Computed values

MS-B86bl gives Hf₃Zr₆Ti₃Fe₂Se₄ (P31m) (at a pressure of 1.5 GPa) a calculated band gap of 0.0 eV.
LDA gives CdTe (R3m) a calculated band gap of 0.7 eV. Experiment gives CdTe (sphalerite, F-43m) a band gap of 1.5 eV (at Γ).
PBEsol+DMFT gives Hf2NbC2N (Imm2) a calculated band gap of 0.0 eV.
DD-r²SCANH predicts that LiAg₂NbSe₄ (P4̄2m) has a calculated band gap of 2.5 eV.
HSE06 gives Te₂SeSO₈ (Cm) (+1% strain applied along the [010] axis) a calculated band gap of 4.0 eV.
PBEsol predicts that Au₈Ba₂Bi₃As (Pm) has a calculated band gap of 0.0 eV.
evGW@r²SCAN gives Ti₄PtS₁₀ (C2/m) a calculated band gap of 1.2 eV.
HSE06 predicts that USn (P6₃/mmc) has a calculated band gap of 0.0 eV.
HSE12 gives CoS (I4/m) a calculated band gap of 0.0 eV.
MS-PBEl predicts that Ca₂ScMoO₆ (C2/m) has a calculated band gap of 0.0 eV.
PBEsol predicts that GaB₄P₅ (R3m) (-0.5% biaxial strain parallel to (0001)) has a calculated band gap of 0.0 eV.
vdW-DF-cx gives CrFe₃ (Pmmn) a calculated band gap of 0.0 eV.